First-principles data

crystal; space group; case; method; remark; result
CuSr; P6_3/mmc; geometry optimized at the r²SCAN level; r²SCAN+SOC; without dispersion, so weakly bound layers or chains may lie too far apart; "resistivity–mean free path product for transport along a, constant-λ approximation 19.9 ×10⁻¹⁶ Ω m²; c-axis ρ₀λ figure of merit in the constant-mean-free-path approximation 19.7 ×10⁻¹⁶ Ω m²; resistivity × mean free path (constant MFP, based on direction-averaged conductivity) 19.8 ×10⁻¹⁶ Ω m²"
Heusler InAg2Y; -; geometry optimized at the r²SCAN level; r2SCAN meta-GGA; -; ρλ at constant λ 16.4 ×10⁻¹⁶ Ω m²
Li2Pd3B; P4332; r2SCAN structure; DFT (PBEsol); -; ρλ at constant λ 22.2 ×10⁻¹⁶ Ω m²
Nb5Ge3B; P6_3/mcm; geometry optimized at the r²SCAN level; r²SCAN+SOC; -; "resistivity–mean free path product for transport along a, constant-λ approximation 18.6 ×10⁻¹⁶ Ω m²; c-axis ρ₀λ figure of merit in the constant-mean-free-path approximation 13.9 ×10⁻¹⁶ Ω m²; resistivity × mean free path (constant MFP, based on direction-averaged conductivity) 16.7 ×10⁻¹⁶ Ω m²"
Al2Pt3Sr; P6/mmm; geometry optimized at the r²SCAN level; HSE06 hybrid DFT; -; "resistivity–mean free path product for transport along a, constant-λ approximation 38.2 ×10⁻¹⁶ Ω m²; c-axis ρ₀λ figure of merit in the constant-mean-free-path approximation 7.44 ×10⁻¹⁶ Ω m²; resistivity × mean free path (constant MFP, based on direction-averaged conductivity) 16.1 ×10⁻¹⁶ Ω m²"
Zn3Ni2Ge; Fd-3m; geometry optimized at the r²SCAN level; r²SCAN+SOC; -; ρλ at constant λ 13.2 ×10⁻¹⁶ Ω m²
Lu6Ni2Sn; Immm; r2SCAN structure, axes a < b < c; LAK; -; "resistivity–mean free path product for transport along a, constant-λ approximation 41.1 ×10⁻¹⁶ Ω m²; b-axis ρ₀λ figure of merit in the constant-mean-free-path approximation 50.0 ×10⁻¹⁶ Ω m²; c-axis ρ₀λ figure of merit in the constant-mean-free-path approximation 55.1 ×10⁻¹⁶ Ω m²; resistivity × mean free path (constant MFP, based on direction-averaged conductivity) 48.0 ×10⁻¹⁶ Ω m²"
InRhLi2; F-43m; geometry optimized at the r²SCAN level; LAK; -; ρλ at constant λ 10.5 ×10⁻¹⁶ Ω m²
PdSbTe; P2_13; geometry optimized at the r²SCAN level; DFT (PBEsol); -; ρλ at constant λ 19.8 ×10⁻¹⁶ Ω m²
Rh2Ta; Pnma; r2SCAN-relaxed structure, b < a < c; r2SCAN meta-GGA; -; "resistivity–mean free path product for transport along a, constant-λ approximation 31.1 ×10⁻¹⁶ Ω m²; b-axis ρ₀λ figure of merit in the constant-mean-free-path approximation 25.1 ×10⁻¹⁶ Ω m²; c-axis ρ₀λ figure of merit in the constant-mean-free-path approximation 18.0 ×10⁻¹⁶ Ω m²; resistivity × mean free path (constant MFP, based on direction-averaged conductivity) 23.5 ×10⁻¹⁶ Ω m²"
AlZr2; I4/mcm; -; HSE06 hybrid DFT; not checked against measurements; "resistivity–mean free path product for transport along a, constant-λ approximation 17.1 ×10⁻¹⁶ Ω m²; c-axis ρ₀λ figure of merit in the constant-mean-free-path approximation 10.2 ×10⁻¹⁶ Ω m²; product of bulk resistivity and electron mean free path, averaged over current directions, with constant mean free path 14.0 ×10⁻¹⁶ Ω m²"
Chevrel-type Mo6CdSe8; -; geometry optimized at the r²SCAN level; HSE06 hybrid DFT; -; "resistivity–mean free path product for transport along a, constant-λ approximation 58.9 ×10⁻¹⁶ Ω m²; c-axis ρ₀λ figure of merit in the constant-mean-free-path approximation 56.3 ×10⁻¹⁶ Ω m²; resistivity × mean free path (constant MFP, based on direction-averaged conductivity) 58.0 ×10⁻¹⁶ Ω m²"
Pd2Y3; R-3; geometry optimized at the r²SCAN level; r²SCAN+SOC; a lower, magnetic state may exist; "resistivity–mean free path product for transport along a, constant-λ approximation 32.7 ×10⁻¹⁶ Ω m²; c-axis ρ₀λ figure of merit in the constant-mean-free-path approximation 22.5 ×10⁻¹⁶ Ω m²; resistivity × mean free path (constant MFP, based on direction-averaged conductivity) 28.4 ×10⁻¹⁶ Ω m²"
SrCu2Si2; I4/mmm; r2SCAN structure; HSE06 hybrid DFT; -; "resistivity–mean free path product for transport along a, constant-λ approximation 13.9 ×10⁻¹⁶ Ω m²; c-axis ρ₀λ figure of merit in the constant-mean-free-path approximation 10.3 ×10⁻¹⁶ Ω m²; resistivity × mean free path (constant MFP, based on direction-averaged conductivity) 12.5 ×10⁻¹⁶ Ω m²"
Mo6CdS8; R-3; geometry optimized at the r²SCAN level; DFT (PBEsol); -; "resistivity–mean free path product for transport along a, constant-λ approximation 33.6 ×10⁻¹⁶ Ω m²; c-axis ρ₀λ figure of merit in the constant-mean-free-path approximation 27.7 ×10⁻¹⁶ Ω m²; resistivity × mean free path (constant MFP, based on direction-averaged conductivity) 31.4 ×10⁻¹⁶ Ω m²"
Rh6MgP4; P-6m2; geometry optimized at the r²SCAN level; r²SCAN+SOC; -; "resistivity–mean free path product for transport along a, constant-λ approximation 24.4 ×10⁻¹⁶ Ω m²; c-axis ρ₀λ figure of merit in the constant-mean-free-path approximation 24.9 ×10⁻¹⁶ Ω m²; resistivity × mean free path (constant MFP, based on direction-averaged conductivity) 24.5 ×10⁻¹⁶ Ω m²"
LaAlGe (lanthanum aluminum germanide); I4_1md; geometry optimized at the r²SCAN level; DFT (PBEsol); -; "resistivity–mean free path product for transport along a, constant-λ approximation 85.2 ×10⁻¹⁶ Ω m²; c-axis ρ₀λ figure of merit in the constant-mean-free-path approximation 114 ×10⁻¹⁶ Ω m²; resistivity × mean free path (constant MFP, based on direction-averaged conductivity) 93.1 ×10⁻¹⁶ Ω m²"
Heusler InAg2Li; -; -; DFT (PBEsol); not checked against measurements; ρλ at constant λ 9.33 ×10⁻¹⁶ Ω m²
Bi3Ba2; Immm; r2SCAN-relaxed structure, a < b < c; HSE06 hybrid DFT; without dispersion, so weakly bound layers or chains may lie too far apart; "resistivity–mean free path product for transport along a, constant-λ approximation 35.0 ×10⁻¹⁶ Ω m²; b-axis ρ₀λ figure of merit in the constant-mean-free-path approximation 12.9 ×10⁻¹⁶ Ω m²; c-axis ρ₀λ figure of merit in the constant-mean-free-path approximation 258 ×10⁻¹⁶ Ω m²; resistivity × mean free path (constant MFP, based on direction-averaged conductivity) 27.3 ×10⁻¹⁶ Ω m²"
IrLuSi; Pnma; r2SCAN-relaxed structure, b < a < c; HSE06 hybrid DFT; -; "resistivity–mean free path product for transport along a, constant-λ approximation 79.3 ×10⁻¹⁶ Ω m²; b-axis ρ₀λ figure of merit in the constant-mean-free-path approximation 37.9 ×10⁻¹⁶ Ω m²; c-axis ρ₀λ figure of merit in the constant-mean-free-path approximation 40.1 ×10⁻¹⁶ Ω m²; resistivity × mean free path (constant MFP, based on direction-averaged conductivity) 46.9 ×10⁻¹⁶ Ω m²"
hcp cadmium; -; geometry optimized at the r²SCAN level; LAK; -; "resistivity–mean free path product for transport along a, constant-λ approximation 12.5 ×10⁻¹⁶ Ω m²; c-axis ρ₀λ figure of merit in the constant-mean-free-path approximation 12.4 ×10⁻¹⁶ Ω m²; resistivity × mean free path (constant MFP, based on direction-averaged conductivity) 12.5 ×10⁻¹⁶ Ω m²"
L12 Ni3Ge; -; geometry optimized at the r²SCAN level; DFT (PBEsol); -; ρλ at constant λ 28.0 ×10⁻¹⁶ Ω m²
HfMoP; P-62m; r2SCAN structure; DFT (PBEsol); -; "resistivity–mean free path product for transport along a, constant-λ approximation 39.2 ×10⁻¹⁶ Ω m²; c-axis ρ₀λ figure of merit in the constant-mean-free-path approximation 17.1 ×10⁻¹⁶ Ω m²; resistivity × mean free path (constant MFP, based on direction-averaged conductivity) 27.4 ×10⁻¹⁶ Ω m²"
SnPt5P; P4/mmm; geometry optimized at the r²SCAN level; r2SCAN meta-GGA; the lattice has imaginary phonons at 295 K in one or more functionals; "resistivity–mean free path product for transport along a, constant-λ approximation 19.9 ×10⁻¹⁶ Ω m²; c-axis ρ₀λ figure of merit in the constant-mean-free-path approximation 13.3 ×10⁻¹⁶ Ω m²; resistivity × mean free path (constant MFP, based on direction-averaged conductivity) 17.1 ×10⁻¹⁶ Ω m²"